First-principles data

Calculations on the 193Ir Mössbauer resonance in IrRuY$_4$ [C2/c] with r2SCAN yield an Ir Mössbauer shift δ (w.r.t. Ir metal) of 2.50 mm/s.
With r2SCAN, we obtain for the 193Ir Mössbauer resonance in IrRhV$_2$ [Amm2] an Ir Mössbauer shift δ (w.r.t. Ir metal) of 1.40 mm/s.
With r2SCAN+rVV10, we obtain for the 193Ir Mössbauer resonance in ZnIrSr$_6$ [C2/m] an Ir Mössbauer shift δ (w.r.t. Ir metal) of 2.99 mm/s.
With r2SCAN, we obtain for the 193Ir Mössbauer spectrum of Ag3IrF6 [P21/c] an Ir Mössbauer shift δ (w.r.t. Ir metal) of -3.12 mm/s.